Task: estimate the r2SCAN result for the (0001) surface of Ag3Au2Zn2 (R-3m).
Answer: specific surface energy 0.78 J/m²

Q: What does r2SCAN give for the Ni$_{5}$CuGe$_{2}$(101) surface (I4/mmm) (spin-unpolarized)?
A: The specific surface energy is 1.57 J/m².

Task: estimate the r2SCAN result for the Ca$_{4}$YSb$_{3}$(10$\bar{1}$0) surface (P$\bar{3}$1m).
Answer: specific surface energy 0.69 J/m²

Task: estimate the r2SCAN result for the (11-21) surface of NiP (P63/mmc) (no spin).
Answer: specific surface energy 1.04 J/m²

Task: estimate the r2SCAN result for the (121) face of CaMgHf2N4 (#13).
Answer: specific surface energy 1.08 J/m²

Q: What does r2SCAN give for the (10-17) surface of La2SnTe (R-3m)?
A: The specific surface energy is 0.68 J/m².

Task: estimate the r2SCAN result for the NaAgAl$_{2}$O$_{4}$(011) surface (Pc) (remark: may be polar).
Answer: specific surface energy 1.37 J/m²

Task: estimate the r2SCAN result for the (100) surface of B2 NiSi (Pm-3m) (no spin).
Answer: specific surface energy 0.41 J/m²

Task: estimate the r2SCAN result for the (100) surface of Nb3Ir (Pm-3n).
Answer: specific surface energy 2.76 J/m²

Q: What does r2SCAN give for the Ba$_{3}$SnS$_{5}$(101) surface (P4/ncc)?
A: The specific surface energy is 0.45 J/m².

Q: What does r2SCAN+rVV10 give for the Sc$_{5}$Se$_{2}$S$_{6}$(100) surface (P4$_{3}$32)?
A: The specific surface energy is 0.57 J/m².

Q: What does r2SCAN give for the Fe$_{4}$GaB$_{4}$(101) surface (Immm)?
A: The specific surface energy is 1.96 J/m².

Q: What does r2SCAN give for the Ti$_{2}$ReGa$_{5}$(100) surface (P4/mmm)?
A: The specific surface energy is 1.18 J/m².

Q: What does r2SCAN give for the Ag$_{2}$CuSeBr$_{2}$(010) surface (Imm2)?
A: The specific surface energy is 0.12 J/m².

Task: estimate the r2SCAN+rVV10 result for the W(N$_{3}$)$_{6}$(2$\bar{1}$$\bar{1}$1) surface (P$\bar{3}$) (remark: perhaps lowered by a distortion).
Answer: specific surface energy 0.14 J/m²

Task: estimate the r2SCAN result for the Sc$_{2}$Os(101) surface (I4/mcm).
Answer: specific surface energy 1.64 J/m²

Task: estimate the r2SCAN result for the cubic ZrC(100) surface.
Answer: specific surface energy 1.71 J/m²
In experiments on ZrC (Fm-3m), the mean surface energy is 0.9 J/m².

Task: estimate the r2SCAN result for the Sc$_{4}$Si$_{3}$(310) surface (I$\bar{4}$3d).
Answer: specific surface energy 1.54 J/m²

Q: What does r2SCAN give for the AcNi$_{2}$As$_{2}$(301) surface (Imm2) (spin-unpolarized)?
A: The specific surface energy is 0.97 J/m².

Task: estimate the PBEsol result for the (100) surface of Ba2IrTaO6 (Fm-3m) (remark: may be polar).
Answer: specific surface energy 1.34 J/m²

Q: What does r2SCAN give for the CaYGaGeO$_{6}$(001) surface (Pm)?
A: The specific surface energy is 1.41 J/m².

Q: What does r2SCAN+rVV10 give for the Mg$_{8}$MoSn$_{7}$Sb$_{16}$(100) surface (P$\bar{4}$)?
A: The specific surface energy is 0.60 J/m².

Q: What does r2SCAN give for the CdNi$_{2}$O$_{4}$(110) surface (I4$_{1}$/amd)?
A: The specific surface energy is 1.16 J/m².

Q: What does r2SCAN+rVV10 give for the Li$_{3}$Ti$_{5}$Ir$_{3}$Pt$_{2}$Sn$_{5}$(101) surface (I$\bar{4}$m2) (remark: may be polar)?
A: The specific surface energy is 2.00 J/m².

Task: estimate the r2SCAN+rVV10 result for the Tl$_{3}$AgI$_{4}$(101) surface (Pmmn).
Answer: specific surface energy 0.26 J/m²

Task: estimate the r2SCAN+rVV10 result for the (102) surface of Ba5Bi2O2 (P4/mmm) (remark: may be polar).
Answer: specific surface energy 0.66 J/m²

Q: What does r2SCAN give for the La$_{3}$Pd$_{4}$Zn$_{7}$(20$\bar{1}$) surface (C2/m)?
A: The specific surface energy is 1.01 J/m².

Task: estimate the r2SCAN+U result for the (210) surface of Ni2SiO4 (Fd-3m) (remark: may be polar).
Answer: specific surface energy 1.86 J/m²

Q: What does r2SCAN give for the (10-11) surface of MgHf3B8 (P6/mmm)?
A: The specific surface energy is 3.09 J/m².

Q: What does r2SCAN give for the Li$_{4}$Ca$_{3}$Ge$_{2}$N$_{6}$(001) surface (C2/m)?
A: The specific surface energy is 0.97 J/m².

Q: What does r2SCAN+rVV10 give for the Ba$_{2}$PdO$_{3}$(001) surface (Immm)?
A: The specific surface energy is 0.65 J/m².

Task: estimate the r2SCAN result for the Ga$_{7}$Al$_{8}$SbAs$_{16}$(01$\bar{1}$8) surface (R3m).
Answer: specific surface energy 0.65 J/m²